DFT results

AuCu<sub>2</sub>PSe<sub>4</sub> in No. 121 was studied in HSE06, where its average electron effective mass equals 0.10 mₑ. AlVO4 in P2/c was studied in r2SCAN, where its static k value equals 31.8. Ba<sub>2</sub>CaSe<sub>3</sub> in No. 164 (on the lattice of Ba2CaTe3) was studied in r²SCAN0, where its calculated band gap equals 3.98 eV. SrPdH<sub>6</sub> in No. 166 was studied in r2SCAN, where its frequency of the lowest Γ-point optical mode (negative values denote imaginary frequencies) equals 88.79 1/cm, its relative permittivity ε<sub>r</sub> (electronic contribution, averaged over directions) equals 4.812, its polarization-averaged long-wavelength refractive index equals 2.194 and its signed birefringence (n<sub>ε</sub> − n<sub>ω</sub>) equals 0.049. NbAl<sub>5</sub> in No. 8 was studied in HSE06, where its calculated band gap equals 0.00 eV. SnWSe<sub>2</sub>Te<sub>2</sub> in No. 156 was studied in HSE06 (remark: doubtful: it includes the strain energy of another functional's geometry), where its formation energy from the elements equals -0.10 eV per atom. Within PBEsol, Pb<sub>7</sub>SnSe<sub>8</sub> in No. 225 is found to have a formation energy from the elements of -0.53 eV per atom. Within BEEF-vdW, Na<sub>2</sub>Cu<sub>2</sub>TiTe<sub>4</sub> in No. 12 is found to have a volume per atom of 25.4 Å^3/atom. Within r²SCAN+rVV10, Cd3Pb2STe4 in R3m is found to have a calculated band gap of 0.76 eV. Na<sub>4</sub>SeS<sub>3</sub> in No. 156 was studied in r2SCAN, where its average electron effective mass equals 0.47 mₑ. Within PET-MAD-S 1.6 (machine-learned potential), BaSc2As2 in I4/mmm (remark: without LO-TO splitting) is found to have a top zone-centre optical mode of 288 1/cm. InGaV<sub>2</sub>O<sub>8</sub> in No. 12 was studied in SevenNet-l3i5 (machine-learned potential), where its frequency of the lowest Γ-point optical mode (negative values denote imaginary frequencies) equals 114.8 1/cm. Within MACE-MPA-0 (machine-learned potential), Li<sub>2</sub>InGaTe<sub>4</sub> in No. 82 is found to have a stiffness matrix element C44 of 17.65 GPa, a Hill-averaged Poisson ratio of 0.297, a longitudinal sound velocity v<sub>l</sub> (polycrystalline) of 3.008 km s⁻¹, a v<sub>t</sub> (polycrystal) of 1.617 km s⁻¹ and a Debye characteristic temperature from elastic data of 169.4 K. Sr<sub>2</sub>MnO<sub>3</sub> in No. 71 was studied in PBEsol, where its formation energy from the elements equals -2.43 eV per atom. Within LDA, Cs<sub>4</sub>Sr<sub>4</sub>P<sub>2</sub>BiAs in No. 107 (remark: doubtful) is found to have a direction-averaged hole mass m<sub>h</sub> (harmonic mean) of 1.060 mₑ. Within rev-vdW-DF2, Ti<sub>2</sub>InN in No. 166 (on the lattice of Hf2InN) is found to have a near-Fermi-level density of states (DOS, window half-width ≈ 0.2 eV) of 0.651 states/eV per atom and an average Fermi velocity of 2.714 10⁵ m/s. Na<sub>2</sub>CuNbS<sub>4</sub> in No. 121 was studied in HSE06, where its volume per atom equals 24.4 Å^3/atom. WIr in No. 141 was studied in HISS, where its calculated band gap equals 0.00 eV. Within PET-OMat-S (machine-learned potential), SnPbGe2Si8 in P1 is found to have a volume per atom of 23.4 Å^3/atom. CN in No. 58 (+1% uniaxial strain along [010]) was studied in HSE06, where its frequency of the lowest Γ-point optical mode (negative values denote imaginary frequencies) equals 303.9 1/cm. Within LDA, Al<sub>4</sub>HfTiO<sub>10</sub> in No. 38 is found to have a volume per atom of 10.3 Å^3/atom. Within PBEsol on HSE06 bands + SOC, AlSiS in No. 166 (-0.75% biaxial strain in the (0001) plane) (remark: doubtful) is found to have a mean mobility of electrons over crystal directions at 300 K of 66.15 cm2/V·s, a μ<sub>e</sub> at 300 K (⊥ strained plane) of 55.15 cm2/V·s and a 300 K hole mobility in the direction normal to the strained plane of 0.000 cm2/V·s. Ba<sub>2</sub>Ag<sub>2</sub>SO<sub>3</sub> in No. 69 was studied in PBEsol, where its volume per atom equals 18.7 Å^3/atom. RbNaZn<sub>2</sub>As<sub>2</sub> in No. 164 was studied in r2SCAN, where its formation energy from the elements equals -0.56 eV per atom.